DFT results

| crystal | symmetry | theory | remark | result | measured |
|---|---|---|---|---|---|
| Ni5O4(AsO4)2 | C2/m | r2SCAN | - | maximum on-site magnetic moment 1.37 μB; magnetic polarization J 0.00 T; abs((N_↑ − N_↓)/(N_↑ + N_↓)) at EF 95 %; E(lowest non-FM order) − E(FM) -17 meV per magnetic atom | - |
| MoVCoO₆ | P4̄2₁m | r2SCAN | - | maximum on-site magnetic moment 2.42 μB; magnetic polarization J 0.50 T; E(lowest non-FM order) − E(FM) 2 meV per magnetic atom | - |
| FeBa₃N₃ | P6₃/m | r2SCAN | - | maximum on-site magnetic moment 1.56 μB; magnetic polarization J 0.00 T; E(lowest non-FM order) − E(FM) -53 meV per magnetic atom | - |
| Cr₂KO₄ | P2₁/m | r2SCAN | - | maximum on-site magnetic moment 2.11 μB; magnetic polarization J 0.63 T; abs((N_↑ − N_↓)/(N_↑ + N_↓)) at EF 100 %; E(lowest non-FM order) − E(FM) 0.0 meV per magnetic atom | - |
| GaFeBaSe₄ | P1 | r²SCAN+rVV10 | - | maximum on-site magnetic moment 3.48 μB; magnetic polarization J 0.00 T | - |
| CoO (cobalt(II) oxide) | P6₃/mmc | r²SCAN+U+rVV10 | - | maximum on-site magnetic moment 2.56 μB; magnetic polarization J 0.00 T; E(lowest non-FM order) − E(FM) -92 meV per magnetic atom | CoO (rock salt, Fm-3m): ordered moment = 3.8 μB (for Co) |
| NiSrLiF₆ | C2/c | r2SCAN | the magnetic order is undecided | maximum on-site magnetic moment 0.84 μB; magnetic polarization J 0.10 T; E(lowest non-FM order) − E(FM) 0.0 meV per magnetic atom | - |
| VMn₅O₈ | Cm | r²SCAN+U | the magnetic order is undecided | maximum on-site magnetic moment 4.02 μB; magnetic polarization J 0.00 T; abs((N_↑ − N_↓)/(N_↑ + N_↓)) at EF 0.0 %; E(lowest non-FM order) − E(FM) -12.1 meV per magnetic atom | - |
| Fe₅GeTe₂ | Cm | r²SCAN+rVV10 | - | maximum on-site magnetic moment 3.06 μB; magnetic polarization J 0.00 T; abs((N_↑ − N_↓)/(N_↑ + N_↓)) at EF 0.0 %; E(lowest non-FM order) − E(FM) -14 meV per magnetic atom | - |
| Lu2Cr2O7 | C2/m | r²SCAN+U | - | maximum on-site magnetic moment 1.51 μB; magnetic polarization J 0.00 T; E(lowest non-FM order) − E(FM) -47 meV per magnetic atom | - |
| FeRuF8 | C2/m | r2SCAN | - | maximum on-site magnetic moment 3.99 μB; magnetic polarization J 0.00 T; E(lowest non-FM order) − E(FM) -68 meV per magnetic atom | - |
| NiCoFe₂ | Fm3̄m | r2SCAN | - | maximum on-site magnetic moment 3.12 μB; magnetic polarization J 2.23 T; abs((N_↑ − N_↓)/(N_↑ + N_↓)) at EF 79 %; E(lowest non-FM order) − E(FM) 165.7 meV per magnetic atom | - |
| Ag5Ni2Sb2O10 | C2/m | r2SCAN | - | maximum on-site magnetic moment 1.64 μB; magnetic polarization J 0.00 T; E(lowest non-FM order) − E(FM) -2 meV per magnetic atom | - |
| Li2FeO3 | C2/m | r²SCAN+U | - | maximum on-site magnetic moment 1.82 μB; magnetic polarization J 0.48 T | - |
| CrRb₃O₃ | P6₃/mcm | r2SCAN | - | maximum on-site magnetic moment 1.93 μB; magnetic polarization J 0.00 T; abs((N_↑ − N_↓)/(N_↑ + N_↓)) at EF 0.0 % | - |
| NiMgO₂ | R3̄m | r2SCAN | - | maximum on-site magnetic moment 1.64 μB; magnetic polarization J 0.00 T; E(lowest non-FM order) − E(FM) -4 meV per magnetic atom | - |
| Cu₂Co₁₅Y₂ | R3̄m | r2SCAN | - | maximum on-site magnetic moment 1.91 μB; magnetic polarization J 1.22 T; abs((N_↑ − N_↓)/(N_↑ + N_↓)) at EF 55 % | - |
| L21 ZnCo₂Ge | - | PBE | - | maximum on-site magnetic moment 0.45 μB; magnetic polarization J 0.00 T; abs((N_↑ − N_↓)/(N_↑ + N_↓)) at EF 0.0 %; E(lowest non-FM order) − E(FM) -10 meV per magnetic atom | - |
| WNCl₂ | Imm2 | r²SCAN+U+rVV10 | - | maximum on-site magnetic moment 0.38 μB; magnetic polarization J 0.00 T; E(lowest non-FM order) − E(FM) -35 meV per magnetic atom | - |
| Fe2Ga2S5 | P63/mmc | r²SCAN+rVV10 | - | maximum on-site magnetic moment 3.32 μB; magnetic polarization J 0.00 T; abs((N_↑ − N_↓)/(N_↑ + N_↓)) at EF 0.0 % | - |
| BaCmF₆ | C2 | r2SCAN | the magnetic order is undecided | maximum on-site magnetic moment 5.52 μB; magnetic polarization J 0.57 T | - |
| Fe₂SrO₄ | Cc | r2SCAN | - | maximum on-site magnetic moment 3.49 μB; magnetic polarization J 0.00 T; E(lowest non-FM order) − E(FM) -428.8 meV per magnetic atom | - |
| Ni₂ZnO₄ | I4₁/amd | r2SCAN | - | maximum on-site magnetic moment 0.86 μB; magnetic polarization J 0.34 T; abs((N_↑ − N_↓)/(N_↑ + N_↓)) at EF 100 %; E(lowest non-FM order) − E(FM) 5 meV per magnetic atom | - |
| VFe₂F₆ | C2/m | r²SCAN+U | - | maximum on-site magnetic moment 3.48 μB; magnetic polarization J 0.54 T; E(lowest non-FM order) − E(FM) -14.4 meV per magnetic atom | - |